First-principles data

We ran RPBE on ordered Sc-for-W substitution (1 per 16 W sites) in W (wolfram) in Im-3m (neutral W15Sc cell of symmetry Pm-3m) and found that its mean lattice constant a (of the host's cell) is 3.205 Å.

When Hf incorporated on the La sublattice adjacent to Sr incorporated on the La sublattice in hexagonal lanthanum sesquioxide (charge +1, spin 1/2, about C1 symmetry, nucleus: O with 1 O at 2.42 Å and 5 La at 2.66 to 2.81 Å, with the most spin) is calculated with PBEsol on HSE06 geometries (remark: a lower, rearranged state exists), the isotropic ¹⁷O hyperfine coupling a is -36.8 MHz, the axial ¹⁷O hyperfine coupling b (A∥ = a + 2b) is -83.7 MHz, the quadrupole coupling eQVzz/h of ¹⁷O is -9.19 MHz and the net spin on the atom (in its Voronoi cell) is 0.574 electrons.

We ran G0W0@ωB97X-D3(BJ)//ωB97X-D3(BJ) on gaseous SO3 (name: sulfur trioxide) and found that its binding energy of occupied level 1 (counted from the highest, with levels of like energy grouped) is 13.0 eV, its binding energy of occupied level 2 (counted from the highest, with levels of like energy grouped) is 14.4 eV, its binding energy of occupied level 3 (counted from the highest, with levels of like energy grouped) is 15.3 eV, its binding energy of occupied level 4 (counted from the highest, with levels of like energy grouped) is 18.2 eV and its binding energy of occupied level 5 (counted from the highest, with levels of like energy grouped) is 18.8 eV.

We ran PBEsol on migration of the Ni interstitial in zircon (ZrSiO4) (path: the lowest for long-range travel along one line, charge +2) (remark: the supercell may bias an open shell's anisotropy; not checked against measurements) and found that its slope of the migration barrier with tensile biaxial strain in the (001) plane is -77 meV/% and its slope of the migration barrier with tensile strain under uniaxial stress along [100] is -36 meV/%.

When chlorine incorporated in place of oxygen in an amorphous oxide of In, Ga and Zn in the atomic ratio 3:2:1 is calculated with HSE06 (remark: a learned potential made the glass; not checked against measurements; a lower hop is often missed; one hop doesn't show how mobile it is; the sites that gave a value needn't be typical), the standard deviation over sites of the lowest single-hop barrier (charge +1, Cl moves to another place) is 1.14 eV.

When Si3H8* → SiH3SiH2SiH2* + H* on the Si-terminated NiSi2(111) surface with 5.2 CH2CHCH2/nm² preadsorbed (1.15 nm² cell) is calculated with rev-vdW-DF2 (remark: this method missed its lab check on clean surfaces' barriers; the layer has a lower arrangement that the search missed; the surface itself rearranges; the search may have missed a lower arrangement of the layer; the barrier may be too low, as DFT didn't follow the whole path), the energy of the transition state relative to the gas-phase reactant is 1.44 eV.

We ran rev-vdW-DF2 on the band of the skeletal bend at C bonded to three C, Pt and Ru (mixed with the rock of CH2 bonded to C and Ru; skeletal bend at CH bonded to two C and Pt; the 4th highest in wavenumber of 4 such; one mode per cell) at the reacting site after the step Pt(MeCp)Me3 → C9H15Pt* + H* (Pt(MeCp)Me3 dissociates at a C-H bond of the ring's methyl) on Ru(0001), with a quarter layer of O in hcp hollows (2×2) (1.0 nm² cell) (remark: such values missed their lab check in r2SCAN+rVV10; the product may have lower forms) and found that its harmonic wavenumber is 368 cm-1.

When a H interstitial defect in BiSbTe3 in P2/m (an ordered alloy, in the growth that favours it most, with chemical potentials relative to the elements of -0.71 eV for H) is calculated with r2SCAN+rVV10 with HSE06 band edges (remark: an unsure finite-size correction; a lower state may be missing; not checked against measurements), the formation energy with Fermi level at valence band top (charge +1) is 1.29 eV, the formation energy with Fermi level at valence band top (charge -1) is 2.33 eV and the formation energy with Fermi level in mid gap is 1.59 eV.

We ran transition-state theory on RPBE with r2SCAN+rVV10's prefactor on a single Al adatom on Cu(110) under 1.5% of biaxial compression (remark: not checked against measurements; the prefactor is assumed, and may be tenfold off; only a scale, as the barrier is under 3 kT) and found that its rate per path of exchange with a surface atom (400 °C) is 2.5e+11 s⁻¹.

We ran ωB97M-V//ωB97X-D3(BJ) on the gas-phase dissociation Mo(CO)5(SMe2) → Mo(CO)5 + Me2S (remark: not checked against measurements) and found that its bond dissociation energy at 0 K is 1.33 eV.

When Si–O bond cleavage in Si(OH)2F-OSi(OH)3 (a cluster model of SiO2) by F⁻ in aqueous solution (4 further explicit waters, etchant at 1 mol/L, associative path) is calculated with LC-ωPBE-D3(BJ)/SMD//B3LYP-D4 (remark: this method missed its lab check), the Gibbs energy barrier at 25 °C (largest rise from the reactants or any minimum reached first) is 66.8 kJ/mol and the log10 of the Eyring rate per bond in s⁻¹ (25 °C, 1 mol/L of etchant) is 1.1.

We ran rev-vdW-DF2 on the reaction Ti(N(CH3)2)4* → Ti(N(CH3)2)3* + N(CH3)2* on Si-terminated C54-TiSi2(111) precovered with 3.9 N(CH3)2 per nm² (1.82 nm² cell) (remark: this method missed its lab check on clean surfaces' barriers; the search may have missed a lower arrangement of the layer; it binds differently on the clean surface) and found that its energy of the transition state less that on the clean surface, both relative to the gas is 3.32 eV.

When the ligand transfer F* + Al(C2H5)3 → C2H5* + AlF(C2H5)2, which hands C2H5 to a top Hf atom (originally bonded to 6 F) on HfF4 in the amorphous phase (1.39 nm² cell) is calculated with rev-vdW-DF2//r2SCAN+rVV10 (remark: not checked against measurements; one site of one small amorphous model), the adsorption energy before reaction (negative if bound) is -1.17 eV, the reaction energy (from the separated reactants to the separated products) is 0.17 eV, the reaction energy (from the separated reactants to the adsorbed products, before desorption) is -1.53 eV and the desorption energy of the gaseous product is 1.71 eV.

We ran RPBE//r2SCAN+rVV10 on the reaction Cu(acac)2 → Cu(acac)* + acac* (dissociative adsorption) on bare Al(111) surface (1.10 nm² cell) (remark: r2SCAN+rVV10 missed its lab check on barriers; a barrierless path may exist; a higher saddle may lie on the way; crowded by its periodic images; the saddle covers only a later part of the step) and found that its activation barrier (from the start of the path) is 0.19 eV and its transition-state energy (relative to the separated reactants) is -0.87 eV.

When the band of the antisymmetric Ge-H stretch of GeH3 bonded to Si (one mode per cell) at the reacting site after the step GeH4(g) → GeH3* + H* (at the two atoms of one dimer (bare Si and bare Sn)) on Si(001)-2×1 surface without adsorbates (2.4 nm² cell) is calculated with rev-vdW-DF2 (remark: the product may have lower forms), the harmonic wavenumber is 2070 cm-1.

When the reaction MoCl5* → MoCl4* + Cl* on Si-terminated tetragonal MoSi2(112) precovered with 6.5 CH3 per nm² (1.24 nm² cell) is calculated with harmonic transition-state theory on r2SCAN+rVV10//rev-vdW-DF2 (remark: the same calculation in rev-vdW-DF2 missed its lab check on clean surfaces' barriers; the layer has a lower arrangement that the search missed; the surface itself rearranges; may include a further rebuilding of the surface; any barrier to entering the layer is left out; may be too fast, as any rise to the separated fragments isn't counted), the log10 of the reaction probability per collision from the gas (300 °C, if the layer doesn't block it) is 0.0.

When chlorine interstitial defect in a-In-Zn-O, In/Zn = 2/1 (at a site where it rests at charge -1 as a chloride ion, with Cl bonded to Zn at 2.23 Å, In at 2.79 Å, Fermi level at the conduction band minimum, against ½Cl2) is calculated with HSE06 (remark: a learned potential made the glass; not checked against measurements; one site in one model), the formation energy (charge -1) is -0.40 eV.

We ran RPBE on rescaled rev-vdW-DF2 geometries on H in place of one W atom 5.1 Å below the Si-terminated tetragonal WSi2(112) surface (H sits at the side of the vacancy, whose formation is included) (remark: the same calculation in rev-vdW-DF2 missed its lab check on pure metals) and found that its substitution energy (H taken from gaseous ½ H2, W returned to solid W) is 3.37 eV.

We ran harmonic transition-state theory on optB88-vdW//rev-vdW-DF2 on the reaction Ru(Me-amd)2(CO)2* → Ru(Me-amd)(CO)2* + Me-amd* on Al-terminated RuAl(100) precovered with 14.9 Al per nm² (1.61 nm² cell, Me-amd: N,N'-dimethylacetamidinate) (remark: the same calculation in rev-vdW-DF2 missed its lab check on clean surfaces' barriers; the surface itself rearranges; the layer is metastable; DFT didn't follow the whole path; may be too fast, as any rise to the separated fragments isn't counted) and found that its log10 of the forward rate constant in s⁻¹ (200 °C) is 6.2, its log10 of the forward rate constant in s⁻¹ (300 °C) is 7.1, its log10 of the forward rate constant in s⁻¹ (400 °C) is 7.8 and its log10 of the reaction probability per collision from the gas (300 °C) is 0.0.

We ran binary-encounter-Bethe (BEB) theory on Hartree-Fock orbitals with an ωB97M-V threshold on gaseous BH2(OH) (name: hydroxyborane) (remark: this method missed its lab check) and found that its peak total electron-impact ionization cross section is 4.20 Å².

We ran DD-PBE0 on HSE06 geometries on Y incorporated on the Sn sublattice in tetragonal rutile tin(IV) oxide (charge 0, spin 1/2, about Cs symmetry, nucleus: O with 2 Sn at 2.14 to 2.15 Å and 1 Y at 2.38 Å, with the most spin) and found that its isotropic ¹⁷O hyperfine coupling a is -49.2 MHz, its axial ¹⁷O hyperfine coupling b (A∥ = a + 2b) is -129 MHz, its quadrupole coupling eQVzz/h of ¹⁷O is -13.9 MHz and its net spin on the atom (in its Voronoi cell) is 0.876 electrons.

When a shorted metal-ferroelectric-metal structure of Pca2_1 Hf0.5Zr0.5O2(001) with Mo(110) as top and bottom electrodes (8 cation planes thick, ordered alloy, bcc Mo strained to fit the film, abrupt single-domain model, polarization counted from cubic fluorite, with Mo in place of all the outermost cations and 1 O added for each outermost cation at its top interface, polarized away from the top interface, planes counted from the interface that the polarization points away from) is calculated with r2SCAN+rVV10 (remark: not checked against measurements; the film became distorted at an interface), the out-of-plane polar cation-anion offset in cation plane 1 is -0.13 Å, the out-of-plane polar cation-anion offset in cation plane 2 is 0.21 Å, the out-of-plane polar cation-anion offset in cation plane 3 is 0.21 Å, the out-of-plane polar cation-anion offset in cation plane 4 is 0.23 Å, the out-of-plane polar cation-anion offset in cation plane 5 is 0.23 Å and the out-of-plane polar cation-anion offset in cation plane 6 is 0.24 Å.

We ran ωB97M-V//r2SCAN+rVV10 on the reaction Zr* + 4 F* + 4 SiI4(g) → Zr vacancy + ZrI4(g) + 4 SiFI3(g) at a top Zr atom (originally bonded to 6 F) on amorphous ZrF4 (1.39 nm² cell) (remark: r2SCAN+rVV10 missed its lab check on which materials etch; one site of one small amorphous model) and found that its overall reaction energy per atom removed is 2.06 eV.

We ran LDA on r2SCAN+rVV10 geometries on a ferroelectric Pca2_1 Hf0.5Zr0.5O2(001) film sandwiched between N-terminated TiN(111) electrodes under short-circuit conditions (8 cation planes thick, ordered alloy, rock-salt TiN strained to fit the film, abrupt single-domain model, polarization counted from cubic fluorite, with 1 O added for each outermost cation at its top interface) (remark: not checked against measurements; an electrode reconstructed; sensitive to spin) and found that its difference between the polarities in the two interfaces' mean electron barrier (polarized up minus down) is -1.72 eV.